Computed values

crystal	symmetry	case	method	nearest-neighbour Ta–Te distance, charge state +3 [angstrom]	Ta off-site displacement, q = +3 [angstrom]	nearest-neighbour Ta–Te distance, charge state +1 [angstrom]	Ta off-site displacement, q = +1 [angstrom]	nearest-neighbour Ta–Te distance, charge state 0 [angstrom]	Ta off-site displacement, q = 0 [angstrom]
cubic Mg3CdTe4	P-43m	tantalum incorporated on the cadmium sublattice (Ta_Cd), an ordered alloy	DD-RSH-CAM	2.60	0.03	2.76	0.01	2.79	0.10